Simulation summary

SrLaNb2O3N3 (space group Pm, monoclinic) / HSE06 / formation energy: -2.16 eV per atom
TiNb2Te6 (space group P-31m, trigonal) / r2SCAN+rVV10 / formation energy: -0.60 eV per atom